Computed values

1. W₃SiGe₅ (space group C2, no. 5): r2SCAN average distance between Si and its 10 nearest neighbours 2.694 angstrom, average distance between Ge and its 10 nearest neighbours 2.710 angstrom